{"formula": "aqueous conversion of [Zn(HO2)2(H2O)3] (trigonal bipyramidal, singlet, ligand bound by 2 O, protonated at O ×2) to [Zn(HO2)2(H2O)2] (tetrahedral, singlet, ligand bound by 2 O, protonated at O ×2)", "case": "balanced by liquid water; ligand, in any protonation state: peroxide", "xc": "PBE0-D3(BJ)/SMD//B3LYP-D4 with no outer waters", "remark": "not checked against measurements", "standard Gibbs energy change at 25 °C [kJ/mol]": -1.0}